{"compound": "orthorhombic BaPt5In2 intermetallic", "space_group": "Pnma, No. 62", "method": "r2SCAN", "volumetric mass density [g cm⁻³]": 13.53, "E_compound − E_competing phases [meV per atom]": 60, "E_coh [eV per atom]": 5.03, "N(EF) [per eV per atom]": 0.36}
{"compound": "Ag5TiS4", "space_group": "P-1", "method": "r²SCAN+rVV10", "volumetric mass density [g cm⁻³]": 6.37, "E_compound − E_competing phases [meV per atom]": 28, "E_coh [eV per atom]": 3.80, "N(EF) [per eV per atom]": 0.18}
{"compound": "NaNiF3", "space_group": "Cmcm", "method": "r2SCAN", "volumetric mass density [g cm⁻³]": 4.20, "E_compound − E_competing phases [meV per atom]": 15, "E_coh [eV per atom]": 4.23}
{"compound": "trigonal HgGe2Bi2", "space_group": "P-3m1, No. 164", "method": "r²SCAN+rVV10", "volumetric mass density [g cm⁻³]": 8.09, "E_compound − E_competing phases [meV per atom]": 178, "E_coh [eV per atom]": 2.61, "N(EF) [per eV per atom]": 0.16}